Simulation summary

1. half-Heusler NiMgSb (110) surface, spin-restricted: r²SCAN+rVV10 surface energy 1.27 J m-2
2. tetragonal Hf2Sb (112) surface [I4/mmm]: GGA-PBEsol surface energy 1.49 J m-2
3. hexagonal ZnNi5Ge3 (11-22) surface [P6_3/mcm], spin-restricted: r²SCAN surface energy 1.06 J m-2
4. trigonal Ta5Hf7N18 (0001) surface [P3]: r²SCAN surface energy 1.97 J m-2
5. ZnBeSe2 [Pmn21], (120) surface: r²SCAN surface energy 0.38 J m-2
6. cubic CoFe7N2 (111) surface [Fm-3m]: r²SCAN surface energy 2.12 J m-2
7. tetragonal Cd3Mg2TeS4 (101) surface [I-4m2]: r²SCAN+rVV10 (remark: may be polar) surface energy 0.64 J m-2
8. tetragonal ZnCu2Se2 (111) surface [P-4m2]: r²SCAN surface energy 0.21 J m-2
9. cubic SnGe4Si3 (210) surface [P-43m]: r²SCAN surface energy 1.09 J m-2
10. Au2SiS3 [C222], (110) surface: r²SCAN+rVV10 (remark: may be polar) surface energy 0.50 J m-2
11. LaBiO2I2 [P4mm], (113) surface: r²SCAN+D4 surface energy 0.49 J m-2
12. trigonal Zr3C (01-11) surface [P-3m1]: r²SCAN+rVV10 surface energy 2.06 J m-2
13. monoclinic AlMg2CaSrLiN4 (101) surface [P2_1/m]: r²SCAN surface energy 1.08 J m-2
14. triclinic Cd8CuAg15Ge8Se32 (01-1) surface [P1]: r²SCAN (remark: perhaps lowered by a distortion) surface energy 0.34 J m-2
15. Mg2VN3 [Cmc21], (010) surface: r²SCAN+rVV10 surface energy 1.88 J m-2
16. monoclinic Bi8Rh5 (001) surface [C2/m]: r²SCAN+rVV10 surface energy 0.75 J m-2